At the r2SCAN+rVV10 level, one Kr atom in a-Si:H (10% H, H₁₂Si₁₀₈ cell) (at one cell's bottleneck, in a ring of 11 Si atoms, centred 0.69 Å from the nearest atom of the undisturbed glass, closest contact Kr to H 2.38 Å) (remark: a learned potential made the glass) shows a hop distance over the barrier of 6.3 Å, a largest net host-atom displacement for the hop across the barrier of 2.2 Å, an Em of that single hop from its higher-energy site (coarser settings) of 1.21 eV and a saddle-point energy of that single hop relative to its lower-energy endpoint (lower-precision settings) of 2.81 eV.